Formula	Case	Functional	Longest C-O bond length in the adsorbate [angstrom]	Length of the C–H bond in the adsorbed state [angstrom]
MoO2(acac)2 on Mo(321) bearing 7.8 H per square nanometre	1.67 nm² cell, acac: acetylacetonate	rev-vdW-DF2	1.40	1.15